CoAl in Pm-3m, in biaxial tension in (110), equal strains in the plane, free along its normal
functional: DFT (r2SCAN)
remark: run without spin, though a magnetic state lies lower at the highest stress
volumetric strain under a biaxial strain of 12%: 16.4 %
volumetric strain under a biaxial strain of 13.1%: 17.5 %
volumetric strain under a biaxial strain of 14%: 18.1 %
volumetric strain under a biaxial strain of 15%: 18.7 %
volumetric strain under a biaxial strain of 16%: 19.2 %

Ag3Sn intermetallic in Pmmn, D0a, cell axes b < c < a, [001] uniaxial tensile loading, transverse and shear stresses relaxed
functional: DFT (r2SCAN)
volume strain εV in tension at ε = 13.8%: 4.7 %
volume strain εV in tension at ε = 15%: 5.1 %

gallium antimonide (GaSb) in F-43m, pure shear stress on the (001) plane in the [100] direction
functional: DFT (r2SCAN)
ΔV/V0 at shear strain γ = 1.4%: 0.0 %
ΔV/V0 at shear strain γ = 3.5%: 0.1 %
ΔV/V0 at shear strain γ = 7%: 0.1 %
ΔV/V0 at shear strain γ = 10.5%: 0.3 %
ΔV/V0 at shear strain γ = 14%: 0.4 %
ΔV/V0 at shear strain γ = 17.5%: 0.6 %

tin oxide (SnO2) in P42/mnm, rutile type, shear system (010)[001], other stress components held at zero
functional: DFT (r2SCAN)
ΔV/V0 at shear strain γ = 1.4%: 0.0 %
ΔV/V0 at shear strain γ = 3.5%: 0.0 %
ΔV/V0 at shear strain γ = 7%: 0.2 %
ΔV/V0 at shear strain γ = 10.5%: 0.3 %
ΔV/V0 at shear strain γ = 14%: 0.5 %
ΔV/V0 at shear strain γ = 17.5%: 0.6 %

Ru in Fm-3m, in tension along [211], other stresses relaxed
functional: DFT (r2SCAN)
remark: past the first instability in r2SCAN
volume strain εV in tension at ε = 20%: 10.8 %
volume strain εV in tension at ε = 21.2%: 11.3 %
volume strain εV in tension at ε = 22.5%: 11.4 %

Cu in Fm-3m, ordered substitutional alloy with Mn occupying 1/16 of the Cu sites, charge-neutral Cu15Mn supercell (Im-3m) under uniaxial tensile stress along [110]
functional: DFT (r2SCAN)
volume strain εV in tension at ε = 8.1%: 1.5 %
volume strain εV in tension at ε = 8.8%: 1.5 %
volume strain εV in tension at ε = 10%: 1.4 %

W in Im-3m, ordered substitutional alloy with Al occupying 1/16 of the W sites, neutral W15Al supercell, space group Pm-3m, uniaxial tension along [100], transverse stresses relaxed
functional: DFT (r2SCAN)
volume strain εV in tension at ε = 1%: 0.4 %
volume strain εV in tension at ε = 2.5%: 1.1 %
volume strain εV in tension at ε = 5%: 2.1 %
volume strain εV in tension at ε = 7.5%: 3.0 %
volume strain εV in tension at ε = 10%: 3.7 %
volume strain εV in tension at ε = 12.5%: 4.3 %

tungsten carbide (WC) in P-6m2, WC-type phase, under pure shear stress on (11-22) along [-1-123]
functional: DFT (r2SCAN)
ΔV/V0 at shear strain γ = 1.4%: -0.1 %
ΔV/V0 at shear strain γ = 3.5%: -0.2 %
ΔV/V0 at shear strain γ = 7%: -0.3 %
ΔV/V0 at shear strain γ = 10.5%: -0.2 %
ΔV/V0 at shear strain γ = 14%: 0.0 %
ΔV/V0 at shear strain γ = 17.5%: 0.3 %